First-principles data

gas-phase formation of Si(NH2)4 and HBr from SiBr(NH2)3 and NH3 by protonolysis | transition-state theory with Eckart tunneling on CCSD(T)//ωB97X-D3(BJ) (remark: the same calculation in ωB97M-V missed its lab check on rates; its basis overbinds saddles with such heavy atoms, so the barrier is probably too low) | log₁₀ of the rate coefficient in cm³ molecule⁻¹ s⁻¹ at 100 °C in the high-pressure limit: -21.9 | log₁₀ of the rate coefficient in cm³ molecule⁻¹ s⁻¹ at 200 °C in the high-pressure limit: -20.2 | log₁₀ of the rate coefficient in cm³ molecule⁻¹ s⁻¹ at 300 °C in the high-pressure limit: -19.1 | log₁₀ of the rate coefficient in cm³ molecule⁻¹ s⁻¹ at 400 °C in the high-pressure limit: -18.3
exchange reaction ZrF4(g) + BCl3(g) → ZrClF3(g) + BCl2F(g) | transition-state theory with Eckart tunneling on ωB97M-V//ωB97X-D3(BJ) (remark: not checked against measurements; overstated, as the saddle lies below the reactants) | log₁₀ of the rate coefficient in cm³ molecule⁻¹ s⁻¹ at 100 °C in the high-pressure limit: -12.3 | log₁₀ of the rate coefficient in cm³ molecule⁻¹ s⁻¹ at 200 °C in the high-pressure limit: -12.6 | log₁₀ of the rate coefficient in cm³ molecule⁻¹ s⁻¹ at 300 °C in the high-pressure limit: -12.8 | log₁₀ of the rate coefficient in cm³ molecule⁻¹ s⁻¹ at 400 °C in the high-pressure limit: -12.9
formation of atomic Cu and SiCl3I from CuI and SiCl3 by gas-phase abstraction | transition-state theory with Eckart tunneling on PW6B95-D3(BJ)//ωB97X-D3(BJ) (remark: not checked against measurements; overstated, as the saddle lies below the reactants) | log₁₀ of the rate coefficient in cm³ molecule⁻¹ s⁻¹ at 100 °C in the high-pressure limit: -9.7 | log₁₀ of the rate coefficient in cm³ molecule⁻¹ s⁻¹ at 200 °C in the high-pressure limit: -10.2 | log₁₀ of the rate coefficient in cm³ molecule⁻¹ s⁻¹ at 300 °C in the high-pressure limit: -10.8 | log₁₀ of the rate coefficient in cm³ molecule⁻¹ s⁻¹ at 400 °C in the high-pressure limit: -11.3
gas-phase abstraction ScCp2Cl + SiCl3 → ScCp2 + SiCl4 | transition-state theory with Eckart tunneling on PBE0-D3(BJ)//ωB97X-D3(BJ) (remark: not checked against measurements; in ωB97M-V at 300 °C it's limited by the products' separation, so only an upper bound; overstated, as the saddle lies below the reactants) | log₁₀ of the rate coefficient in cm³ molecule⁻¹ s⁻¹ at 100 °C in the high-pressure limit: -15.1 | log₁₀ of the rate coefficient in cm³ molecule⁻¹ s⁻¹ at 200 °C in the high-pressure limit: -14.2 | log₁₀ of the rate coefficient in cm³ molecule⁻¹ s⁻¹ at 300 °C in the high-pressure limit: -13.6 | log₁₀ of the rate coefficient in cm³ molecule⁻¹ s⁻¹ at 400 °C in the high-pressure limit: -13.2
gas-phase formation of Al(C2H5)2(PH2) and C2H6 from Al(C2H5)3 and PH3 by protonolysis | transition-state theory with Eckart tunneling on r2SCAN-D4//ωB97X-D3(BJ) (remark: the same calculation in ωB97M-V missed its lab check on rates) | log₁₀ of the rate coefficient in cm³ molecule⁻¹ s⁻¹ at 100 °C in the high-pressure limit: -20.2 | log₁₀ of the rate coefficient in cm³ molecule⁻¹ s⁻¹ at 200 °C in the high-pressure limit: -18.9 | log₁₀ of the rate coefficient in cm³ molecule⁻¹ s⁻¹ at 300 °C in the high-pressure limit: -17.9 | log₁₀ of the rate coefficient in cm³ molecule⁻¹ s⁻¹ at 400 °C in the high-pressure limit: -17.2
gas-phase protolysis MoHCp(CO)3 + N2H4 → MoH(NH2NH)(CO)3 + CpH | transition-state theory with Eckart tunneling on ωB97M-V//ωB97X-D3(BJ) (remark: this method missed its lab check on rates) | log₁₀ of the rate coefficient in cm³ molecule⁻¹ s⁻¹ at 100 °C in the high-pressure limit: -35.6 | log₁₀ of the rate coefficient in cm³ molecule⁻¹ s⁻¹ at 200 °C in the high-pressure limit: -31.2 | log₁₀ of the rate coefficient in cm³ molecule⁻¹ s⁻¹ at 300 °C in the high-pressure limit: -28.3 | log₁₀ of the rate coefficient in cm³ molecule⁻¹ s⁻¹ at 400 °C in the high-pressure limit: -26.3
the gas-phase protolysis Ti(CH3)(NH2)Cp2 + NH3 → Ti(NH2)2Cp2 + CH4 | transition-state theory with Eckart tunneling on PBE0-D3(BJ)//ωB97X-D3(BJ) (remark: the same calculation in ωB97M-V missed its lab check on rates) | log₁₀ of the rate coefficient in cm³ molecule⁻¹ s⁻¹ at 100 °C in the high-pressure limit: -33.5 | log₁₀ of the rate coefficient in cm³ molecule⁻¹ s⁻¹ at 200 °C in the high-pressure limit: -29.2 | log₁₀ of the rate coefficient in cm³ molecule⁻¹ s⁻¹ at 300 °C in the high-pressure limit: -26.3 | log₁₀ of the rate coefficient in cm³ molecule⁻¹ s⁻¹ at 400 °C in the high-pressure limit: -24.3
gas-phase protolysis Ti(CH3)2Cp2 + N2H4 → Ti(NH2NH)(CH3)2Cp + CpH | transition-state theory with Eckart tunneling on r2SCAN-D4//ωB97X-D3(BJ) (remark: the same calculation in ωB97M-V missed its lab check on rates) | log₁₀ of the rate coefficient in cm³ molecule⁻¹ s⁻¹ at 100 °C in the high-pressure limit: -21.7 | log₁₀ of the rate coefficient in cm³ molecule⁻¹ s⁻¹ at 200 °C in the high-pressure limit: -20.2 | log₁₀ of the rate coefficient in cm³ molecule⁻¹ s⁻¹ at 300 °C in the high-pressure limit: -19.1 | log₁₀ of the rate coefficient in cm³ molecule⁻¹ s⁻¹ at 400 °C in the high-pressure limit: -18.3
gas-phase formation of Nb(NH2)3Cl2 and HCl from Nb(NH2)2Cl3 and NH3 by protonolysis | transition-state theory with Eckart tunneling on ωB97M-V//ωB97X-D3(BJ) (remark: this method missed its lab check on rates) | log₁₀ of the rate coefficient in cm³ molecule⁻¹ s⁻¹ at 100 °C in the high-pressure limit: -18.5 | log₁₀ of the rate coefficient in cm³ molecule⁻¹ s⁻¹ at 200 °C in the high-pressure limit: -17.5 | log₁₀ of the rate coefficient in cm³ molecule⁻¹ s⁻¹ at 300 °C in the high-pressure limit: -16.8 | log₁₀ of the rate coefficient in cm³ molecule⁻¹ s⁻¹ at 400 °C in the high-pressure limit: -16.3
the gas-phase abstraction Hf(N(CH3)2)3Cp + H → Hf(CH3NCH2)(N(CH3)2)2Cp + H2 | transition-state theory with Eckart tunneling on r2SCAN-D4//ωB97X-D3(BJ) (remark: not checked against measurements) | log₁₀ of the rate coefficient in cm³ molecule⁻¹ s⁻¹ at 100 °C in the high-pressure limit: -8.8 | log₁₀ of the rate coefficient in cm³ molecule⁻¹ s⁻¹ at 200 °C in the high-pressure limit: -8.9 | log₁₀ of the rate coefficient in cm³ molecule⁻¹ s⁻¹ at 300 °C in the high-pressure limit: -9.1 | log₁₀ of the rate coefficient in cm³ molecule⁻¹ s⁻¹ at 400 °C in the high-pressure limit: -9.3
exchange reaction GaH2F(g) + SiH4(g) → GaH3(g) + SiH3F(g) | transition-state theory with Eckart tunneling on r2SCAN-D4//ωB97X-D3(BJ) (remark: not checked against measurements) | log₁₀ of the rate coefficient in cm³ molecule⁻¹ s⁻¹ at 100 °C in the high-pressure limit: -15.1 | log₁₀ of the rate coefficient in cm³ molecule⁻¹ s⁻¹ at 200 °C in the high-pressure limit: -14.6 | log₁₀ of the rate coefficient in cm³ molecule⁻¹ s⁻¹ at 300 °C in the high-pressure limit: -14.2 | log₁₀ of the rate coefficient in cm³ molecule⁻¹ s⁻¹ at 400 °C in the high-pressure limit: -13.9
abstraction reaction H + V(N(CH3)2)4 → V(CH3NCH2)(N(CH3)2)3 + H2 (gas phase) | transition-state theory with Eckart tunneling on r2SCAN-D4//ωB97X-D3(BJ) (remark: not checked against measurements) | log₁₀ of the rate coefficient in cm³ molecule⁻¹ s⁻¹ at 100 °C in the high-pressure limit: -8.7 | log₁₀ of the rate coefficient in cm³ molecule⁻¹ s⁻¹ at 200 °C in the high-pressure limit: -8.7 | log₁₀ of the rate coefficient in cm³ molecule⁻¹ s⁻¹ at 300 °C in the high-pressure limit: -8.7 | log₁₀ of the rate coefficient in cm³ molecule⁻¹ s⁻¹ at 400 °C in the high-pressure limit: -8.8
the gas-phase silylation SiF4 + SiH2Cl2 → SiHCl2SiF3 + HF | transition-state theory with Eckart tunneling on PBE0-D3(BJ)//ωB97X-D3(BJ) (remark: not checked against measurements) | log₁₀ of the rate coefficient in cm³ molecule⁻¹ s⁻¹ at 100 °C in the high-pressure limit: -52.8 | log₁₀ of the rate coefficient in cm³ molecule⁻¹ s⁻¹ at 200 °C in the high-pressure limit: -44.6 | log₁₀ of the rate coefficient in cm³ molecule⁻¹ s⁻¹ at 300 °C in the high-pressure limit: -39.2 | log₁₀ of the rate coefficient in cm³ molecule⁻¹ s⁻¹ at 400 °C in the high-pressure limit: -35.3
the gas-phase ligand exchange IrCl(CO)3 + Si2H6 → IrH(CO)3 + SiH3SiH2Cl | transition-state theory with Eckart tunneling on CCSD(T)//ωB97X-D3(BJ) (remark: not checked against measurements; its basis overbinds saddles with such heavy atoms, so the barrier is probably too low) | log₁₀ of the rate coefficient in cm³ molecule⁻¹ s⁻¹ at 100 °C in the high-pressure limit: -21.1 | log₁₀ of the rate coefficient in cm³ molecule⁻¹ s⁻¹ at 200 °C in the high-pressure limit: -19.8 | log₁₀ of the rate coefficient in cm³ molecule⁻¹ s⁻¹ at 300 °C in the high-pressure limit: -18.9 | log₁₀ of the rate coefficient in cm³ molecule⁻¹ s⁻¹ at 400 °C in the high-pressure limit: -18.3
gas-phase abstraction Ru(acac)3 + OH → Ru(CH3C(O)CHC(CH2)O)(acac)2 + H2O, acac: acetylacetonate | transition-state theory with Eckart tunneling on ωB97M-V//ωB97X-D3(BJ) (remark: not checked against measurements; overstated, as the saddle lies below the reactants) | log₁₀ of the rate coefficient in cm³ molecule⁻¹ s⁻¹ at 100 °C in the high-pressure limit: -12.7 | log₁₀ of the rate coefficient in cm³ molecule⁻¹ s⁻¹ at 200 °C in the high-pressure limit: -12.9 | log₁₀ of the rate coefficient in cm³ molecule⁻¹ s⁻¹ at 300 °C in the high-pressure limit: -13.0 | log₁₀ of the rate coefficient in cm³ molecule⁻¹ s⁻¹ at 400 °C in the high-pressure limit: -13.0
the gas-phase protolysis Ta(CH3O)2(CH3)Cl2 + CH3OH → Ta(CH3O)3Cl2 + CH4 | transition-state theory with Eckart tunneling on PW6B95-D3(BJ)//ωB97X-D3(BJ) (remark: the same calculation in ωB97M-V missed its lab check on rates) | log₁₀ of the rate coefficient in cm³ molecule⁻¹ s⁻¹ at 100 °C in the high-pressure limit: -16.3 | log₁₀ of the rate coefficient in cm³ molecule⁻¹ s⁻¹ at 200 °C in the high-pressure limit: -16.1 | log₁₀ of the rate coefficient in cm³ molecule⁻¹ s⁻¹ at 300 °C in the high-pressure limit: -15.9 | log₁₀ of the rate coefficient in cm³ molecule⁻¹ s⁻¹ at 400 °C in the high-pressure limit: -15.7
gas-phase silylation reaction Mo(N(CH3)2)4 + SiH2Cl2 → Mo(N(CH3)2)3(SiHCl2) + HN(CH3)2 | transition-state theory with Eckart tunneling on ωB97M-V//ωB97X-D3(BJ) (remark: not checked against measurements; part of the path wasn't followed, so the barrier may be higher) | log₁₀ of the rate coefficient in cm³ molecule⁻¹ s⁻¹ at 100 °C in the high-pressure limit: -28.4 | log₁₀ of the rate coefficient in cm³ molecule⁻¹ s⁻¹ at 200 °C in the high-pressure limit: -25.5 | log₁₀ of the rate coefficient in cm³ molecule⁻¹ s⁻¹ at 300 °C in the high-pressure limit: -23.7 | log₁₀ of the rate coefficient in cm³ molecule⁻¹ s⁻¹ at 400 °C in the high-pressure limit: -22.3
gas-phase formation of Mo(CH3S)Cl3 and HCl from MoCl4 and CH3SH by protonolysis | transition-state theory with Eckart tunneling on r2SCAN-D4//ωB97X-D3(BJ) (remark: the same calculation in ωB97M-V missed its lab check on rates) | log₁₀ of the rate coefficient in cm³ molecule⁻¹ s⁻¹ at 100 °C in the high-pressure limit: -15.2 | log₁₀ of the rate coefficient in cm³ molecule⁻¹ s⁻¹ at 200 °C in the high-pressure limit: -14.9 | log₁₀ of the rate coefficient in cm³ molecule⁻¹ s⁻¹ at 300 °C in the high-pressure limit: -14.7 | log₁₀ of the rate coefficient in cm³ molecule⁻¹ s⁻¹ at 400 °C in the high-pressure limit: -14.5
the gas-phase ligand exchange GaF3 + SiCl(CH3)3 → GaClF2 + SiF(CH3)3 | transition-state theory with Eckart tunneling on PBE0-D3(BJ)//ωB97X-D3(BJ) (remark: not checked against measurements; overstated, as the saddle lies below the reactants) | log₁₀ of the rate coefficient in cm³ molecule⁻¹ s⁻¹ at 100 °C in the high-pressure limit: -11.0 | log₁₀ of the rate coefficient in cm³ molecule⁻¹ s⁻¹ at 200 °C in the high-pressure limit: -11.8 | log₁₀ of the rate coefficient in cm³ molecule⁻¹ s⁻¹ at 300 °C in the high-pressure limit: -12.2 | log₁₀ of the rate coefficient in cm³ molecule⁻¹ s⁻¹ at 400 °C in the high-pressure limit: -12.6
gas-phase ligand exchange MoH2(EtCp)2 + Al(CH3)3 → MoH(EtCp)2(CH3) + AlH(CH3)2 | transition-state theory with Eckart tunneling on ωB97M-V//ωB97X-D3(BJ) (remark: not checked against measurements) | log₁₀ of the rate coefficient in cm³ molecule⁻¹ s⁻¹ at 100 °C in the high-pressure limit: -36.5 | log₁₀ of the rate coefficient in cm³ molecule⁻¹ s⁻¹ at 200 °C in the high-pressure limit: -32.1 | log₁₀ of the rate coefficient in cm³ molecule⁻¹ s⁻¹ at 300 °C in the high-pressure limit: -29.2 | log₁₀ of the rate coefficient in cm³ molecule⁻¹ s⁻¹ at 400 °C in the high-pressure limit: -27.2
the gas-phase abstraction BBr3 + GeH3 → BBr2 + GeH3Br | transition-state theory with Eckart tunneling on CCSD(T)//ωB97X-D3(BJ) (remark: this method's rates of abstraction were about tenfold off measurements; its basis overbinds saddles with such heavy atoms, so the barrier is probably too low) | log₁₀ of the rate coefficient in cm³ molecule⁻¹ s⁻¹ at 100 °C in the high-pressure limit: -23.1 | log₁₀ of the rate coefficient in cm³ molecule⁻¹ s⁻¹ at 200 °C in the high-pressure limit: -21.1 | log₁₀ of the rate coefficient in cm³ molecule⁻¹ s⁻¹ at 300 °C in the high-pressure limit: -19.7 | log₁₀ of the rate coefficient in cm³ molecule⁻¹ s⁻¹ at 400 °C in the high-pressure limit: -18.8
exchange reaction PtCl2(CO)2(g) + Al(C2H5)3(g) → Pt(C2H5)Cl(CO)2(g) + Al(C2H5)2Cl(g) | transition-state theory with Eckart tunneling on ωB97M-V//ωB97X-D3(BJ) (remark: not checked against measurements; overstated, as the saddle lies below the reactants) | log₁₀ of the rate coefficient in cm³ molecule⁻¹ s⁻¹ at 100 °C in the high-pressure limit: -15.7 | log₁₀ of the rate coefficient in cm³ molecule⁻¹ s⁻¹ at 200 °C in the high-pressure limit: -15.8 | log₁₀ of the rate coefficient in cm³ molecule⁻¹ s⁻¹ at 300 °C in the high-pressure limit: -15.9 | log₁₀ of the rate coefficient in cm³ molecule⁻¹ s⁻¹ at 400 °C in the high-pressure limit: -15.9
gas-phase protolysis SiH3N(CH3)2 + CH3CH(CH3)OH → SiH2(N(CH3)2)(OCH(CH3)2) + H2 | transition-state theory with Eckart tunneling on PW6B95-D3(BJ)//ωB97X-D3(BJ) (remark: the same calculation in ωB97M-V missed its lab check on rates) | log₁₀ of the rate coefficient in cm³ molecule⁻¹ s⁻¹ at 100 °C in the high-pressure limit: -30.8 | log₁₀ of the rate coefficient in cm³ molecule⁻¹ s⁻¹ at 200 °C in the high-pressure limit: -27.8 | log₁₀ of the rate coefficient in cm³ molecule⁻¹ s⁻¹ at 300 °C in the high-pressure limit: -25.8 | log₁₀ of the rate coefficient in cm³ molecule⁻¹ s⁻¹ at 400 °C in the high-pressure limit: -24.3
gas-phase abstraction SiH(N(CH3)2)3 + NH2 → Si(N(CH3)2)3 + NH3 | transition-state theory with Eckart tunneling on PW6B95-D3(BJ)//ωB97X-D3(BJ) | log₁₀ of the rate coefficient in cm³ molecule⁻¹ s⁻¹ at 100 °C in the high-pressure limit: -13.0 | log₁₀ of the rate coefficient in cm³ molecule⁻¹ s⁻¹ at 200 °C in the high-pressure limit: -12.9 | log₁₀ of the rate coefficient in cm³ molecule⁻¹ s⁻¹ at 300 °C in the high-pressure limit: -12.8 | log₁₀ of the rate coefficient in cm³ molecule⁻¹ s⁻¹ at 400 °C in the high-pressure limit: -12.8
exchange reaction Pt(CH3)F5(g) + Al(CH3)3(g) → Pt(CH3)2F4(g) + Al(CH3)2F(g) | transition-state theory with Eckart tunneling on ωB97M-V//ωB97X-D3(BJ) (remark: not checked against measurements; in ωB97M-V at 300 °C it's limited by collisions, so only an upper bound; a species has a lower, rearranged form; a lower saddle may exist; needs a change of spin, so may be far slower; overstated, as the saddle lies below the reactants; the pair may be trapped as a complex; a path in another spin may be far faster; strong spin-orbit coupling is left out; a species is a high-lying triplet, not what would really form) | base-10 logarithm of the bimolecular rate constant in cm³ molecule⁻¹ s⁻¹ for the triplet path at 100 °C in the high-pressure limit: -9.5 | base-10 logarithm of the bimolecular rate constant in cm³ molecule⁻¹ s⁻¹ for the triplet path at 200 °C in the high-pressure limit: -9.5 | base-10 logarithm of the bimolecular rate constant in cm³ molecule⁻¹ s⁻¹ for the triplet path at 300 °C in the high-pressure limit: -9.4 | base-10 logarithm of the bimolecular rate constant in cm³ molecule⁻¹ s⁻¹ for the triplet path at 400 °C in the high-pressure limit: -9.4
gas-phase oxidative-addition pathway from Pt(CH3)2(CO)2 + CH3CH2I to Pt(C2H5)(CH3)2I(CO)2 | transition-state theory with Eckart tunneling on PW6B95-D3(BJ)//ωB97X-D3(BJ) (remark: the same calculation in ωB97M-V missed its lab check on rates; may be far slower at low pressure; backside and radical paths weren't searched) | log₁₀ of the rate coefficient in cm³ molecule⁻¹ s⁻¹ at 100 °C in the high-pressure limit: -42.2 | log₁₀ of the rate coefficient in cm³ molecule⁻¹ s⁻¹ at 200 °C in the high-pressure limit: -36.5 | log₁₀ of the rate coefficient in cm³ molecule⁻¹ s⁻¹ at 300 °C in the high-pressure limit: -32.7 | log₁₀ of the rate coefficient in cm³ molecule⁻¹ s⁻¹ at 400 °C in the high-pressure limit: -30.1
Sc(N(CH3)2)3 + Si2H6 → ScH(N(CH3)2)2 + CH3N(CH3)SiH2SiH3 (gas phase) | transition-state theory with Eckart tunneling on PW6B95-D3(BJ)//ωB97X-D3(BJ) (remark: not checked against measurements; overstated, as the saddle lies below the reactants) | log₁₀ of the rate coefficient in cm³ molecule⁻¹ s⁻¹ at 100 °C in the high-pressure limit: -16.6 | log₁₀ of the rate coefficient in cm³ molecule⁻¹ s⁻¹ at 200 °C in the high-pressure limit: -14.7 | log₁₀ of the rate coefficient in cm³ molecule⁻¹ s⁻¹ at 300 °C in the high-pressure limit: -13.6 | log₁₀ of the rate coefficient in cm³ molecule⁻¹ s⁻¹ at 400 °C in the high-pressure limit: -13.1
the gas-phase protolysis Ru(C2H5)Cp(CO)2 + H2O2 → Ru(OOH)Cp(CO)2 + C2H6 | transition-state theory with Eckart tunneling on PW6B95-D3(BJ)//ωB97X-D3(BJ) (remark: the same calculation in ωB97M-V missed its lab check on rates) | log₁₀ of the rate coefficient in cm³ molecule⁻¹ s⁻¹ at 100 °C in the high-pressure limit: -36.5 | log₁₀ of the rate coefficient in cm³ molecule⁻¹ s⁻¹ at 200 °C in the high-pressure limit: -31.8 | log₁₀ of the rate coefficient in cm³ molecule⁻¹ s⁻¹ at 300 °C in the high-pressure limit: -28.7 | log₁₀ of the rate coefficient in cm³ molecule⁻¹ s⁻¹ at 400 °C in the high-pressure limit: -26.5
gas-phase formation of SiHClF2 and HCl from SiHCl2F and HF by protonolysis | transition-state theory with Eckart tunneling on CCSD(T)//ωB97X-D3(BJ) (remark: the same calculation in ωB97M-V missed its lab check on rates) | log₁₀ of the rate coefficient in cm³ molecule⁻¹ s⁻¹ at 100 °C in the high-pressure limit: -29.3 | log₁₀ of the rate coefficient in cm³ molecule⁻¹ s⁻¹ at 200 °C in the high-pressure limit: -25.9 | log₁₀ of the rate coefficient in cm³ molecule⁻¹ s⁻¹ at 300 °C in the high-pressure limit: -23.7 | log₁₀ of the rate coefficient in cm³ molecule⁻¹ s⁻¹ at 400 °C in the high-pressure limit: -22.1
gas-phase formation of SnH2Cl2 and HCl from SnHCl3 and H2 by protonolysis | transition-state theory with Eckart tunneling on PBE0-D3(BJ)//ωB97X-D3(BJ) (remark: the same calculation in ωB97M-V missed its lab check on rates) | log₁₀ of the rate coefficient in cm³ molecule⁻¹ s⁻¹ at 100 °C in the high-pressure limit: -35.1 | log₁₀ of the rate coefficient in cm³ molecule⁻¹ s⁻¹ at 200 °C in the high-pressure limit: -30.1 | log₁₀ of the rate coefficient in cm³ molecule⁻¹ s⁻¹ at 300 °C in the high-pressure limit: -26.8 | log₁₀ of the rate coefficient in cm³ molecule⁻¹ s⁻¹ at 400 °C in the high-pressure limit: -24.5
gas-phase ligand-transfer reaction leading from NbBr5 + Al(N(CH3)2)3 to Nb(N(CH3)2)Br4 + Al(N(CH3)2)2Br | transition-state theory with Eckart tunneling on PBE0-D3(BJ)//ωB97X-D3(BJ) (remark: not checked against measurements; in ωB97M-V at 300 °C it's limited by collisions, so only an upper bound; overstated, as the saddle lies below the reactants) | log₁₀ of the rate coefficient in cm³ molecule⁻¹ s⁻¹ at 100 °C in the high-pressure limit: -9.7 | log₁₀ of the rate coefficient in cm³ molecule⁻¹ s⁻¹ at 200 °C in the high-pressure limit: -9.6 | log₁₀ of the rate coefficient in cm³ molecule⁻¹ s⁻¹ at 300 °C in the high-pressure limit: -9.6 | log₁₀ of the rate coefficient in cm³ molecule⁻¹ s⁻¹ at 400 °C in the high-pressure limit: -9.8
gas-phase ligand exchange Cu(P(CH3)3)(acac) + BH3 → CuH(P(CH3)3) + BH2OC(CH3)(CHC(CH3)(O)), acac: acetylacetonate | transition-state theory with Eckart tunneling on ωB97M-V//ωB97X-D3(BJ) (remark: not checked against measurements) | log₁₀ of the rate coefficient in cm³ molecule⁻¹ s⁻¹ at 100 °C in the high-pressure limit: -15.9 | log₁₀ of the rate coefficient in cm³ molecule⁻¹ s⁻¹ at 200 °C in the high-pressure limit: -15.5 | log₁₀ of the rate coefficient in cm³ molecule⁻¹ s⁻¹ at 300 °C in the high-pressure limit: -15.2 | log₁₀ of the rate coefficient in cm³ molecule⁻¹ s⁻¹ at 400 °C in the high-pressure limit: -15.0